CoNiAl2, (110) surface slab, about 10 Å thick, with Mn for the outermost Al by PBE => net spin moment 0.9 Bohr magnetons per atom
CuO (P42/mmc), (101) surface, 5.0 Å film by PBEsol => work function 5.6 eV [measured: CuO (tenorite, C2/c): work function 5.3 eV]
TaSnSe4 (P-3m1), neutral Se vacancy defect (next to 3 Ta), 24-atom cell by r2SCAN+D3(BJ) => mean radial displacement of the defect's first coordination shell (positive outward) 0.428 Å, maximum host-atom displacement 0.486 Å
Sn4PbS3Te2 (R3m) by PBE (remark: doubtful: the gap is so narrow that the bands may be crossed or inverted) => calculated band gap Eg 0.1 eV
ordered Zr0.5Ti0.5GeSi(110) surface (F222), 8.8 Å film by PBEsol => calculated band gap Eg 0.0 eV
ordered Ge0.4Si0.6(100) surface (C2/m), 9.8 Å film, hydrogen-capped by HSE06 => electron affinity (EA) 3.3 eV
rock-salt PbTe (Fm-3m), (110) surface, 18.6 Å film by PBE => valence band maximum below the vacuum level 4.8 eV [measured: PbTe (Fm-3m): ionisation energy 5 eV (sum of gap and electron affinity)]
chromium tantalate (CrTaO4) (I41md), (110) facet, 9.3 Å film by PBEsol => electron affinity (EA) 5.2 eV
titania (TiO2), (101) surface slab, about 10 Å thick, with Se for the outermost O by LDA => electron affinity (EA) 5.6 eV
Hf3S2Se3Te (P3m1) by PBE+D3(BJ) => a-axis lattice constant 3.685 Å, lattice parameter c 18.31 Å
NiCuAl2 (P4/mmm), (110) surface, 6.2 Å film by PBE (remark: doubtful) => DOS within ~0.2 eV of EF 0.408 states/eV per atom
BiSb3Te6 (Pm), nanosheet, 1 layer by r2SCAN+D4 => electron affinity (EA) 4.1 eV
ordered Ge2PBr0.5Cl0.5, nanosheet by r2SCAN (remark: doubtful) => valence band maximum below the vacuum level 5.5 eV
Nb2CN (Pnnm) by PBEsol => DOS within ~0.4 eV of EF 0.414 states/eV per atom
TiIrO4(100) surface (I-4m2), 3.9 Å film by SevenNet-l3i5 (machine-learned potential) => surface formation energy 0.5 J/m²
wurtzite beryllium telluride(11-20) surface, 4.0 Å film by PBE => mean NN distance 2.360 Å, geometric slab thickness excluding atomic radii 2.275 Å, separation of the closest pair of atoms 2.360 Å
niobium diselenide (NbSe2) (P63/mmc), nanosheet, 1 layer by LDA => work function 5.2 eV
tetragonal γ-lithium metaaluminate(001) surface, 4.7 Å film by PBE => valence band maximum below the vacuum level 6.2 eV
CuPt-ordered InP0.5As0.5 (R3m), neutral Li interstitial, 28-atom cell, from the pure elements by LDA (remark: doubtful: it includes the strain energy of another functional's geometry) => energy of formation -0.7 eV
ZnInGaTe4 (I-4) by PBEsol0 => calculated band gap Eg 2.1 eV
SnGe3 (P3m1) by PBEsol => V/N 26 Å3/atom
NbAs2 (C2/m), (100) surface, 12.3 Å film by PBE => surface formation energy 1.4 J/m²
CsO3Cl(100) surface (Pmn21), 6.6 Å film by HSE06@PBE => electron affinity (EA) 0.9 eV
BiInSb4Te9 (Cm), nanosheet, 1 layer by PBE+D3(BJ) => enthalpy of formation -0.1 eV atom⁻¹